First-principles data

rev-vdW-DF2 run on Ti(OMe)4 adsorbed on Ir(111), with a quarter layer of O in fcc hollows (2×2), coverage 0.98 per nm², intact (remark: not checked against measurements; counts from the monomer, though the vapour can be largely dimers; a bond of the surface opens) finished: adsorption energy (negative if bound) = -2.14 eV
HSE run on diamond-cubic Ge [Fd-3m], Hg on Ge's site, net spin 2 μB at charge 0 and 1 μB at charge -1 (remark: the spin is unsure; less sure for a partly filled level; depends on the cell's size; such values missed their lab check) finished: relaxation energy (charge 0, from the geometry of charge -1) = 0.03 eV, Huang Rhys factor (charge 0, from the geometry of charge -1) = 2.5, effective phonon energy (charge 0, along the 0/-1 configuration coordinate) = 13 meV, relaxation energy (charge -1, from the geometry of charge 0) = 0.04 eV, Huang Rhys factor (charge -1, from the geometry of charge 0) = 2.9, effective phonon energy (charge -1, along the 0/-1 configuration coordinate) = 15 meV
transition-state theory on HSE06-D3(BJ)//r2SCAN+rVV10 run on unpassivated, adsorbate-free Si(001) surface, 2×1, reaction PH2C(CH3)3(g) → PHC(CH3)3* + H* (dissociative adsorption) at neighbouring atoms of two dimers in one row (bare Si and bare Si), 2.36 nm² cell (remark: r2SCAN+rVV10 missed its lab check on barriers; the path was followed in a higher electronic state) finished: log10 of the rate constant of crossing the barrier in s⁻¹ (from the adsorbed state, 400 °C) = 8.6, log10 of the rate constant of crossing the barrier in s⁻¹ (from the adsorbed state, 600 °C) = 9.6, log10 of the rate constant of crossing the barrier in s⁻¹ (from the adsorbed state, 800 °C) = 10.3, log10 of the rate constant of crossing the barrier in s⁻¹ (from the adsorbed state, 1000 °C) = 10.7
rev-vdW-DF2 run on N in place of one Si atom in the top plane of the Si-terminated MnP-type RhSi(011) surface, axes b < a < c, N relaxes off the site (remark: this method missed its lab check on pure metals; metastable, as the impurity lies lower away from the site) finished: substitution energy (N taken from gaseous NH3 minus 3/2 H2, Si returned to solid Si) = 3.63 eV, segregation energy (from the like site 4.2 Å deep, negative if this site is favored) = -1.00 eV
rev-vdW-DF2 run on substitutional Al impurity at a lattice site 5.2 Å beneath the (111) surface of Mo (remark: this method missed its lab check on pure metals) finished: substitution energy (Al taken from solid Al, Mo returned to solid Mo) = -0.08 eV
PBE0-D3(BJ)//ωB97X-D3(BJ) run on gas-phase dissociation Hf(MeCp)2(OMe) → Hf(MeCp)2 + OCH3 (remark: not checked against measurements; a ground state's spin is unsure) finished: bond dissociation energy at 0 K = 4.88 eV
LAK with a full core hole on r2SCAN geometries run on amorphous In-Ga-Zn oxide (In:Ga:Zn = 2:1:1), O atom (neighbours Ga at 1.86 Å (which has 5 O), Zn at 1.87 Å (4 O), In at 2.05 Å (5 O); 2.51 Å from the defect) at an O vacancy (charge +2; the missing O was bonded to 2 In and 2 Zn; nearest metals Zn at 2.2 Å, Zn at 2.4 Å, In at 2.5 Å, In at 2.7 Å and Ga at 2.9 Å) (remark: such values missed their lab check; a learned potential made the glass; includes a lasting rearrangement of the glass) finished: shift of the onset of the O K-edge absorption (relative to the same atom without the defect) = 0.34 eV, shift of the centroid of the O K-edge absorption (relative to the same atom without the defect) = 0.28 eV
transition-state theory on optB88-vdW//r2SCAN+rVV10 run on β-Si3N4(0001) slab carrying 6.0 OH and 6.0 NH surface groups per nm², reaction O-H* + HfCp(NMe2)3 → O-Hf(C5H5)(NMe2)2* + HNMe2 (HfCp(NMe2)3 = (cyclopentadienyl)tris(dimethylamido)hafnium), 1.50 nm² cell, gas at 10 Pa (remark: r2SCAN+rVV10 missed its lab check on sticking probabilities; an upper limit; no saddle was found; the slab has a lower form) finished: log10 of the reaction probability per collision (250 °C) = 0.0
r2SCAN-D4//ωB97X-D3(BJ) run on gas-phase ion-pair formation e⁻ + AlMe2(hfac) → AlMe2⁺ + hfac⁻ + e⁻, hfac: hexafluoroacetylacetonato (remark: not checked against measurements) finished: thermochemical threshold energy at 0 K = 8.13 eV
optB88-vdW//rev-vdW-DF2 run on SiH2Cl2 adsorbed on Sc/Si-terminated ScSi(010) (axes c < a < b) (remark: the same calculation in rev-vdW-DF2 missed its lab check on binding energies; some starts fell apart, so it may be short-lived) finished: harmonic free energy of adsorption at 10 Pa (200 °C) = -1.29 eV, harmonic free energy of adsorption at 10 Pa (300 °C) = -1.06 eV, harmonic free energy of adsorption at 10 Pa (400 °C) = -0.82 eV
r²SCAN run on amorphous oxide with a metal composition of In:Ga:Zn = 5:1:3, In atom (bonded to 6 O; 2.53 Å from the defect) (the higher in coupling of 2 such) at interstitial H (charge +1; as a hydroxyl; nearest metals In at 2.5 Å, In at 2.5 Å, In at 3.0 Å, In at 3.0 Å and In at 3.0 Å) (remark: such values missed their lab check, which had only other elements; a learned potential made the glass) finished: quadrupole coupling C_Q of ¹¹⁵In = -76 MHz, field-gradient asymmetry η = 0.80
HSE06 (partly with r2SCAN force constants) + T-matrix and Boltzmann transport run on gallium mononitride, point defect F_N, neutral, F relaxed off the site, like an interstitial beside a vacancy, 1e20 defects/cm³, averaged over directions (remark: the same calculation in r2SCAN missed its lab check; rough, as an atom is too loosely held to be harmonic) finished: lattice thermal conductivity at 200 K = 103 W/(m K), lattice thermal conductivity at 400 K = 64.9 W/(m K), lattice thermal conductivity at 600 K = 49.6 W/(m K)
HSE run on O vacancy close to the interface between SiO2 and 4H-SiC(11-20), 2.0 Å into the amorphous SiO2 from interface 1, at a site bonded to 2 Si (remark: one site in one model; a metastable level; this method missed its lab check) finished: transition level above valence band of 4H-SiC (+2/+1) = 0.06 eV, transition level below conduction band of 4H-SiC (+2/+1) = 3.07 eV, transition level above valence band of amorphous SiO2 (+2/+1) = 2.43 eV, transition level below conduction band of amorphous SiO2 (+2/+1) = 5.05 eV
r2SCAN-D4//rev-vdW-DF2 run on solid Mn(CO)5Cl, molecular crystal, space group Pnma, 4 formula units per primitive cell (remark: the same calculation in rev-vdW-DF2 missed its lab check on differences between like compounds) finished: static sublimation energy (no vibrations) = 86.4 kJ/mol, sublimation enthalpy at 298 K = 81.5 kJ/mol, D4 dispersion part of the static sublimation energy = 42.6 kJ/mol
rev-vdW-DF2//r2SCAN+rVV10 run on GeH4/a-SiO2 with 4.1 surface Si-CH3 groups per nm², coverage 0.69 per nm², intact (remark: not checked against measurements; one small patch, and a learned potential made the glass) finished: adsorption energy (negative if bound) = -0.29 eV
r²SCAN run on rutile germanium(IV) oxide [P4_2/mnm], point defect Ga_Ge, in its lowest form at each charge (remark: not checked against measurements) finished: relaxation volume (charge -1, Fermi level at the valence band top) = 3.1 Å³, relaxation volume (charge -1, Fermi level at the conduction band bottom) = -5.1 Å³, slope of the formation energy with tensile biaxial strain in the (001) plane (charge -1, Fermi level at the valence band top) = -53 meV/%, slope of the formation energy with tensile strain under uniaxial stress along [100] (charge -1, Fermi level at the valence band top) = -14 meV/%
LAK on r2SCAN geometries run on amorphous oxide of Ga and Zn in the atomic ratio 2:1, nearest metal to an H on metal at an O vacancy holding two H (charge 0) (remark: such values missed their lab check; a learned potential made the glass) finished: size of the quadrupole coupling C_Q of ⁷¹Ga (mean over 4 sites where that is Ga) = 20.2 MHz, size of the quadrupole coupling C_Q of ⁷¹Ga (lowest of 4 sites where that is Ga) = 14.6 MHz, size of the quadrupole coupling C_Q of ⁷¹Ga (highest of 4 sites where that is Ga) = 26.5 MHz, scatter (1σ) of the size of the quadrupole coupling C_Q of ⁷¹Ga (over 4 sites where that is Ga) = 5.0 MHz
r²SCAN run on platinum [Fm-3m], three-layer (111) twin lamella, both faces together (remark: rough) finished: expansion normal to the fault = 0.08 Å
PBE0-D3(BJ)//ωB97X-D3(BJ) run on gaseous V(OiPr)2⁻, triplet, anion of: diisopropoxovanadium (remark: the singlet is spin-contaminated, so the true gap is probably about twice this) finished: electronic energy of the singlet relative to the triplet = 0.38 eV
r2SCAN+rVV10 run on porous organosilicate glass (SiCOH) with a CH3:Si ratio of 2:3 (Si27C18O45H54 model), one He atom, at one cell's bottleneck, centred 2.95 Å from the nearest atom of the undisturbed glass, closest contact He to H 2.98 Å (remark: the glass is a bond-switching model; the top is approximate, as no saddle converged) finished: length of the hop over the barrier = 4.4 Å, largest net move of an atom of the glass in the hop over the barrier = 0.0 Å, barrier of that single hop from its shallower side (at coarser settings) = 0.00 eV, barrier of that single hop from its deeper side (at coarser settings) = 0.01 eV
PBE0-D3(BJ) run on gas-phase reaction Mg(OMe)2 → Mg(OMe) + OMe finished: Mg-O distance to the leaving ligand in the reactant = 1.756 Å, total Wiberg-Mayer bond order to the leaving ligand = 0.30, relaxed force constant of the bond that breaks = 367 N/m, Bader charge on the leaving ligand in the reactant = -0.88 e, electronic dissociation energy to unrelaxed fragments = 379 kJ/mol
transition-state theory on r2SCAN+rVV10 run on pristine TiN(100), reaction [CH3O]* + Hf(NMe2)4 → NMe2* + [CH3O]Hf(NMe2)3 (Hf(NMe2)4 = tetrakis(dimethylamido)hafnium) at a full inhibitor layer of trimethoxy(propyl)silane (bound by Si(nPr)(OMe)3 → SiC5H13O2* + CH3O*; 1.7 per nm²), 1.78 nm² cell, gas at 10 Pa (remark: not checked against measurements; an unconfirmed saddle; its electronic state is in doubt; with estimated vibrations) finished: Arrhenius activation energy of the reaction from the adsorbed state (250 °C) = 0.92 eV, log10 of the prefactor of the reaction from the adsorbed state in s⁻¹ (250 °C) = 7.8, log10 of the rate constant of the reaction from the adsorbed state in s⁻¹ (250 °C) = -1.1
LAK on r2SCAN geometries run on amorphous oxide with a metal composition of In:Ga:Zn = 2:1:2, O atom (bonded to 1 In and 2 Zn; 2.31 Å from the defect) at interstitial H (charge +1; as a hydroxyl; nearest metals Zn at 2.5 Å, Zn at 2.6 Å, In at 2.8 Å, Zn at 2.9 Å and Zn at 3.0 Å) (remark: such values missed their lab check; a learned potential made the glass) finished: quadrupole coupling C_Q of ¹⁷O = 2.91 MHz
r2SCAN+rVV10 run on polar o-phase (Pca21) Hf0.5Zr0.5O2 (101) film with 8 layers of metal ions and vacuum on both sides, polar axis c, Hf and Zr in alternate planes, with 1 H2O taken up on each face and 1 × (H⁺ taken off on the positive face and H⁺ added on the negative face) per 37 Å² cell (remark: not checked against measurements; sensitive to the arrangement of H) finished: vacuum level at the polarization's positive face minus that at its negative face = -0.29 eV, change in ionisation energy from the bare film (from the bulk band edge, mean of both faces) = -0.23 eV
HSE06 on r2SCAN geometries run on cadmium(II) telluride [F-43m], intrinsic SF on (111), under 2% compressive biaxial strain in the plane finished: step in an electron's potential energy across the fault (going towards the cation face) = 0.005 eV
r2SCAN+rVV10 run on wurtzite GaN with B on 4.17% of the cation sites, stress-free, one quasi-random Ga46B2N48 cell finished: mean Born effective charge of Ga (perpendicular to c) = 2.63 e, mean Born effective charge of Ga (along c) = 2.76 e, mean Born effective charge of B (perpendicular to c) = 2.40 e, mean Born effective charge of B (along c) = 2.41 e, mean Born effective charge of N (perpendicular to c) = -2.62 e, mean Born effective charge of N (along c) = -2.75 e
r2SCAN+rVV10 run on monoclinic P21/c Hf0.5Zr0.5O2 with 12.5% cation-site Bi doping and 3.12% of O sites vacant for charge compensation, stress-free, one quasi-random Hf14Zr14Bi4O62 cell (remark: not checked against measurements) finished: energy relative to the polar Pca21 phase = -6.7 meV per formula unit
scalar-relativistic r2SCAN run on an isolated pair of neutral Ge and Ru atoms, lowest electronic state found, the interaction energy over the bare nuclei's repulsion (remark: not checked against measurements) finished: screening function (1.3 Å apart) = 0.00232, screening function (1.4 Å apart) = 0.00147, screening function (1.5 Å apart) = 0.000878, screening function (1.6 Å apart) = 0.000437, screening function (1.8 Å apart) = -8.14e-05, screening function (2 Å apart) = -0.000311
PBE0-D3(BJ) run on gas-phase reaction ZnMe(Me-amd) → Zn(Me-amd) + Me, Me-amd: N,N'-dimethylacetamidinato finished: Zn-C distance to the leaving ligand in the reactant = 1.934 Å, total Wiberg-Mayer bond order to the leaving ligand = 0.62, relaxed force constant of the bond that breaks = 224 N/m, Bader charge on the leaving ligand in the reactant = -0.40 e, electronic dissociation energy to unrelaxed fragments = 348 kJ/mol
CCSD(T)//ωB97X-D3(BJ) run on reaction La(SH)(g) + e⁻ → La⁺(g) + SH(g) + 2e⁻ (remark: not checked against measurements; an atom's spin-orbit lowering may be too small) finished: thermochemical threshold energy at 0 K = 9.41 eV
r2SCAN ΔSCF run on baddeleyite (zirconium(IV) oxide), (F_O–N_O) defect complex, charge 0, on the O site with 3 Zr at 2.05 to 2.16 Å and the O site with 4 Zr at 2.15 to 2.27 Å, atom: F with 3 Zr at 2.13 to 2.32 Å, 1 N at 2.55 Å and 3 O at 2.55 to 2.74 Å, part of the defect (remark: such values missed their lab check, which had only other elements) finished: core-level F 1s binding-energy shift (relative to F on O's site at charge +1) = -0.39 eV, initial-state part of the F 1s shift (relative to F on O's site at charge +1) = -0.34 eV, final-state (screening) part of the F 1s shift (relative to F on O's site at charge +1) = -0.05 eV
PBE0-D3(BJ)//ωB97X-D3(BJ) run on gaseous Al(PH3), name: (phosphine)aluminium (remark: not checked against measurements) finished: vertical ionization energy = 5.71 eV, adiabatic ionization energy = 5.54 eV, vertical electron affinity = 0.39 eV, adiabatic electron affinity = 0.56 eV, anion vertical detachment energy = 0.66 eV